DFT results

According to DFT (r2SCAN), SrBiO₂Cl (space group Cmcm, No. 63) (evaluated at temperature T = 600 K) has a median speed (heat carriers along the best direction) of 2.1 km/s and a median lifetime (heat carriers along the best direction) of 2.2 ps.
According to r2SCAN+U, Mn3Ga2O8 (space group C2/m) (at 300 K) has a median speed (heat carriers along the worst direction) of 2.4 km/s and a median lifetime (heat carriers along the worst direction) of 14 ps.
At the DFT (r2SCAN) level, SrWN₃ (space group P1, No. 1) (evaluated at temperature T = 300 K) shows a median speed (heat carriers along the worst direction) of 1.9 km/s and a median lifetime (heat carriers along the worst direction) of 14 ps.
At the r2SCAN+U level, Fe(SeO₄)F (space group C2/c, No. 15) (evaluated at temperature T = 600 K) shows a median speed (heat carriers along the worst direction) of 1.5 km/s and a median lifetime (heat carriers along the worst direction) of 1.5 ps.
At the r2SCAN+rVV10 level, Ta2Sb2S7 (space group Imm2) (at 300 K) shows a median speed (heat carriers along the worst direction) of 1.4 km/s and a median lifetime (heat carriers along the worst direction) of 65 ps.
At the DFT (r2SCAN) level, BaCrSe₂F (space group P2₁/m, No. 11) (evaluated at temperature T = 300 K) shows a median speed (heat carriers along the worst direction) of 1.4 km/s and a median lifetime (heat carriers along the worst direction) of 19 ps.
At the r2SCAN+rVV10 level, Sc₂Te₃ (space group P2₁/m, No. 11) (evaluated at temperature T = 600 K) shows a median speed (heat carriers along the worst direction) of 1.2 km/s and a median lifetime (heat carriers along the worst direction) of 17 ps.
According to DFT (r2SCAN), Ta₄AlC₃ MAX phase (evaluated at temperature T = 300 K) has a median speed (heat carriers along the worst direction) of 1.3 km/s and a median lifetime (heat carriers along the worst direction) of 60 ps.